First-principles data

At the GGA-PBEsol level, VNbW₂O₁₀ [P4mm, #99] (remark: doubtful: the moment doesn't fit the electron count, so bands are partly filled on this k-mesh) shows a density of states within about 0.4 eV of the Fermi level of 0.258 states/eV per atom, a spin polarisation near the Fermi level of -3.91 % and a largest spin moment on one atom of 0.534 μB.

At the r²SCAN level, Ta at the Ti position (Ta_Ti) in Ti₂ZnN MAX phase (1 in 16) shows a density of states within about 0.4 eV of the Fermi level of 0.487 states/eV per atom.

At the HSEsol level, Pb at the Mo position (Pb_Mo) (6-fold site) in WMo₉Ge₆ [C2, #5] (1 in 18) shows a density of states within about 0.4 eV of the Fermi level of 0.532 states/eV per atom.

At the GGA-PBEsol level, the neutral Ge vacancy (V_Ge) (next to 2 Ge, 5 Pt and 1 W) in WPt₂Ge₃ [Pmc2₁, #26] (24-atom cell) shows a density of states within about 0.4 eV of the Fermi level of 0.355 states/eV per atom.

According to GGA-PBEsol, a neutral S interstitial in La6NSe3S2 [C2/m] (36-atom cell) has a density of states within about 0.4 eV of the Fermi level of 0.411 states/eV per atom.

According to r²SCAN, Ba at the Ca position (Ba_Ca) in Ca₂CoC [I4̄2d, #122] (1 in 12) has a density of states within about 0.4 eV of the Fermi level of 0.587 states/eV per atom.

According to GGA-PBEsol, the neutral Pd vacancy (V_Pd) in PdZrF₆ [R3̄, #148] (32-atom cell) has a density of states within about 0.4 eV of the Fermi level of 0.380 states/eV per atom.

At the rVV10 level, NbW2S4Te2 [P1] shows a density of states within about 0.4 eV of the Fermi level of 0.460 states/eV per atom.

At the vdW-DF2 level, CoAl₆Ge₂ [P31m, #157] shows a density of states within about 0.4 eV of the Fermi level of 0.288 states/eV per atom.

According to HSE, a neutral N interstitial (Nᵢ) in Hf₂TaNbC₄ [I4/mmm, #139] (32-atom cell) has a density of states within about 0.4 eV of the Fermi level of 0.224 states/eV per atom.

At the r²SCAN+rVV10 level, Bi at the Se position (Bi_Se) (site 1 of 4) in NbWSe₂Te₂ [Cm, #8] (25% Bi) (remark: doubtful: the average over energy may be far from the value at the Fermi level itself, and can even change the other way) shows a density of states within about 0.4 eV of the Fermi level of 0.580 states/eV per atom.

At the r²SCAN+SOC level, N substituting for C (site 5 of 7) in Ti3TaNb3C7 [R3m] (4.76% N) shows a density of states within about 0.4 eV of the Fermi level of 0.293 states/eV per atom.